Calculations on TiVCo2Si2 [Pmn21] with LDA (remark: doubtful: it includes the strain energy of another functional's geometry) yield an E$_{f}$ of -0.71 eV atom⁻¹.

Calculations on hafnium germanate [P2$_{1}$/m, no. 11] with MACE-MPA-0+D3(BJ) (machine-learned potential) yield an E$_{f}$ of -2.74 eV atom⁻¹.

Calculations on trisodium nitride [P6/mmm, no. 191] with PBEsol yield an E$_{f}$ of 0.26 eV atom⁻¹.

When AuCd (phase not stated) is measured, the formation enthalpy is -9.28 kcal/mol (298.15 K). Calculations on AuCd [R-3m] with optB88-vdW (remark: doubtful: it includes the strain energy of another functional's geometry) yield an E$_{f}$ of -0.07 eV atom⁻¹.

Calculations on SnGeSe2 [P21/m] with LDA yield an E$_{f}$ of -0.28 eV atom⁻¹.

With PBE+D4, we obtain for AlInB$_{4}$N$_{3}$P$_{3}$ [Cm, no. 8] (remark: doubtful: it includes the strain energy of another functional's geometry) an E$_{f}$ of -0.28 eV atom⁻¹.

With PBE, we obtain for ZrPtGe$_{2}$ [Pmn2$_{1}$, no. 31] an E$_{f}$ of -0.57 eV atom⁻¹.

In experiments on Bi2Te3 (R-3m), the formation enthalpy is -77.4 kJ/mol (298 K). With PBE+D3, we obtain for dibismuth tritelluride [R-3m, no. 166] an E$_{f}$ of -0.26 eV atom⁻¹.

With PET-OMAD-S (machine-learned potential), we obtain for TiTa$_{2}$W$_{3}$ [P2/m, no. 10] an E$_{f}$ of -0.03 eV atom⁻¹.

With PET-OMat-S (machine-learned potential), we obtain for B2 AuMg [Pm-3m] an E$_{f}$ of -0.62 eV atom⁻¹.

Calculations on In$_{3}$AlGa$_{2}$P$_{3}$As$_{3}$ [P31m, no. 157] with PET-OMAD-S+D3(BJ) (machine-learned potential) yield an E$_{f}$ of -0.20 eV atom⁻¹.

With PET-MAD-S 1.6 (machine-learned potential), we obtain for Ta$_{6}$CN$_{2}$ [P312, no. 149] an E$_{f}$ of -0.95 eV atom⁻¹.

With rVV10, we obtain for a 2D sheet of Cl2P2TiZr [Pm] (layer count 1) an E$_{f}$ of -1.07 eV atom⁻¹.

With MACE-MPA-0 (machine-learned potential), we obtain for a sheet of HfNbSe4 [P2/m] (1 layer) (remark: doubtful: it includes the strain energy of another functional's geometry) an E$_{f}$ of -1.04 eV atom⁻¹.

With PBEsol, we obtain for ScAlTaNbO$_{8}$ [P2, no. 3] an E$_{f}$ of -3.08 eV atom⁻¹.

Calculations on Na3AgIn2 [Fd-3m] with PET-OMAD-S (machine-learned potential) yield an E$_{f}$ of -0.14 eV atom⁻¹.

With PBEsol, we obtain for Mg3CdZn2O6 [P3m1] an E$_{f}$ of -2.00 eV atom⁻¹.

Calculations on BaPbTi$_{2}$O$_{6}$ [I4mm, no. 107] with PBE yield an E$_{f}$ of -2.71 eV atom⁻¹.

With rev-vdW-DF2, we obtain for SnGeSi$_{6}$O$_{16}$ [C2/m, no. 12] an E$_{f}$ of -2.53 eV atom⁻¹.

With MACE-MPA-0 (machine-learned potential), we obtain for a sheet of ordered GaTe$_{0.5}$S$_{0.5}$ an E$_{f}$ of -0.48 eV atom⁻¹.

With r2SCAN, we obtain for a sheet of NbW$_{3}$Te$_{6}$S$_{2}$ an E$_{f}$ of -0.35 eV atom⁻¹.

In experiments on NbN (phase not stated), the formation enthalpy is -56.2 kcal/mol (298 K). Calculations on δ′-niobium(III) nitride [P6$_{3}$/mmc, no. 194] with PET-OMAD-S (machine-learned potential) yield an E$_{f}$ of -1.34 eV atom⁻¹.

With MACE-MPA-0 (machine-learned potential), we obtain for Ba2SnTiO6 [P4/mmm] an E$_{f}$ of -2.77 eV atom⁻¹.

Calculations on Al$_{3}$NPAs [P3m1, no. 156] with LAK (remark: doubtful: it includes the strain energy of another functional's geometry) yield an E$_{f}$ of -0.58 eV atom⁻¹.

Calculations on a sheet of Hf4Se3STe4 with PBEsol (remark: doubtful: it includes the strain energy of another functional's geometry) yield an E$_{f}$ of -1.07 eV atom⁻¹.

Calculations on Ga$_{5}$NP$_{3}$As [Imm2, no. 44] with LDA (remark: doubtful: it includes the strain energy of another functional's geometry) yield an E$_{f}$ of -0.33 eV atom⁻¹.

Calculations on molybdenum tetraphosphide [C2/c, no. 15] with PBE (remark: doubtful: it includes the strain energy of another functional's geometry) yield an E$_{f}$ of -0.35 eV atom⁻¹.

With PBEsol, we obtain for Hf$_{3}$Ge$_{2}$ [P4/mbm, no. 127] an E$_{f}$ of -0.77 eV atom⁻¹.

With SevenNet-l3i5+D3(BJ) (machine-learned potential), we obtain for ordered Ga$_{0.75}$Al$_{0.25}$Sb [Cm, no. 8] an E$_{f}$ of -0.09 eV atom⁻¹.

With LDA, we obtain for Cu$_{2}$HfP$_{2}$ [P-3m1, no. 164] (remark: doubtful: it includes the strain energy of another functional's geometry) an E$_{f}$ of -0.68 eV atom⁻¹.

Calculations on Hf$_{3}$Zr$_{2}$S$_{5}$Te$_{5}$ [P3m1, no. 156] with SCAN (remark: doubtful: it includes the strain energy of another functional's geometry) yield an E$_{f}$ of -1.34 eV atom⁻¹.

Calculations on Mg$_{2}$Zn$_{2}$S$_{3}$Te [Amm2, no. 38] with PBE yield an E$_{f}$ of -0.94 eV atom⁻¹.